Computed values

compound; case; theory; remark; result
(Gd, Ta) co-doped rutile TiO₂ with 1 Gd and 1 Ta on Ti sites in 16 formula units; lowest-energy configuration found, relaxed to zero stress, space group Cm, parent rutile axes with a ≤ b; PBEsol on r2SCAN+rVV10 geometries; "not checked against measurements; the rutile cell can't hold a distortion that may lower it"; "average Born effective charge of Ti along the a axis 6.12 e; mean Born effective charge Z*bb of Ti 6.12 e; Born effective charge along c averaged over all Ti ions 7.29 e; average Born effective charge of Gd along the a axis 4.39 e; mean Born effective charge Z*bb of Gd 4.39 e; Born effective charge along c averaged over all Gd ions 4.99 e"
perovskite CaTiO3 with 2 K for Ca and 2 Nb for Ti in 8 formula units; one quasi-random cell, stress-free, space group Cc, pseudocubic axes a ≤ b ≤ c; PBEsol on r2SCAN+rVV10 geometries; not checked against measurements; "average Born effective charge of Ti along the a axis 6.85 e; mean Born effective charge Z*bb of Ti 6.85 e; Born effective charge along c averaged over all Ti ions 5.83 e; average Born effective charge of Nb along the a axis 7.81 e; mean Born effective charge Z*bb of Nb 7.81 e; Born effective charge along c averaged over all Nb ions 7.20 e"